crystal, space group, system, method, remark, result
iridium (Ir), Fm-3m, "unsupported 0.89-nm-thick nanosheet with (111) faces, made, 4 ML thick", r2SCAN, not checked against measurements, energy per atom relative to the bulk crystal at 0 K 0.495 eV per atom; excess energy per unit nominal surface area at 0 K 2.47 J m⁻²
unpassivated silicon (100) in the p(2×2) tilted-dimer structure, -, "surface Si atom (bonded to 3 Si, and to Cl of the adsorbate; 0.3 Å below the adsorbate-free surface's top heavy atom; one of 2 alike) beside reacted MoOCl4 (split into Cl2MoO (on Si) and 2 × Cl (on Si)), surface concentration Γ = 0.85 nm⁻²", r2SCAN on r2SCAN+rVV10 geometries, other products may be lower, "atoms-in-molecules (AIM) charge on Si in the ground state 0.71 e; Bader charge on core-ionised Si, counting the hole's positive charge -0.51 e; range of initial-state Si 2p3/2 core-level shifts among like atoms (max − min) 0.21 eV"
CHNC(CH3)NC* → CNC(CH3)NC* + H* on Co/Si-terminated CoSi(100), -, -, r2SCAN+rVV10//rev-vdW-DF2, the same calculation in rev-vdW-DF2 missed its lab check; the slab's lower magnetic state isn't used, forward activation barrier from the adsorbed reactant 0.78 eV
*MoCl3 → *MoCl2 + *Cl on Mo5Si3(110) (Si-terminated), -, -, optB88-vdW//rev-vdW-DF2, this method puts whole depositions too far uphill, energy of reaction with all species adsorbed separately -0.21 eV